Calculated properties

RuTi (space group Pm-3m, cubic), Be diffusion via vacancies, replacing titanium, with a titanium-site vacancy as its partner
functional: optB86b-vdW on r2SCAN geometries
remark: not checked against measurements; may not be converged with the cell's size
solute-vacancy binding energy (positive if they attract): -0.37 eV

RuSi (space group Pm-3m), Nb migration by the vacancy mechanism, on Ru's site, paired with a vacancy of Ru
functional: RPBE on r2SCAN geometries
remark: not checked against measurements; may not be converged with the cell's size
solute-vacancy binding energy (positive if they attract): -0.06 eV

Pd2Si (space group P-62m), Co migration by the vacancy mechanism, on Pd's site, paired with a vacancy of Pd
functional: RPBE on r2SCAN geometries
remark: not checked against measurements
solute-vacancy binding energy (positive if they attract): 0.09 eV

vanadium nitride (space group P-6m2, hexagonal), Rh diffusion via vacancies, replacing vanadium, with a vanadium-site vacancy as its partner
functional: r²SCAN
remark: not checked against measurements
solute-vacancy binding energy (positive if they attract): 0.71 eV

trimolybdenum silicide (space group Pm-3n, cubic), Zn diffusion via vacancies, replacing molybdenum, with a molybdenum-site vacancy as its partner
functional: PBEsol on r2SCAN geometries
remark: not checked against measurements
solute-vacancy binding energy (positive if they attract): 0.68 eV

purple plague (space group Fm-3m, cubic), vanadium diffusion via vacancies, replacing aluminum, with an aluminum-site vacancy as its partner
functional: r²SCAN
remark: not checked against measurements
solute-vacancy binding energy (positive if they attract): 0.31 eV

WSi2 (space group I4/mmm), Cd migration by the vacancy mechanism, on Si's site, paired with a vacancy of Si
functional: optB86b-vdW on r2SCAN geometries
remark: not checked against measurements; may not be converged with the cell's size
solute-vacancy binding energy (positive if they attract): -0.03 eV

Al₃Ni₂ (space group P-3m1, trigonal), Ir diffusion via vacancies, replacing nickel, with a nickel-site vacancy as its partner
functional: optB86b-vdW on r2SCAN geometries
remark: not checked against measurements
solute-vacancy binding energy (positive if they attract): 0.08 eV